r2SCAN meta-GGA run on brannerite-type MgV2O6 finished: density = 3.65 g/cm³, energy above competing phases = 13 meV/atom, cohesive energy = 5.78 eV/atom